Simulation summary

formula  space group  theory  m_e* [mₑ]
hafnium germanate  P4/nbm  LAK  1.11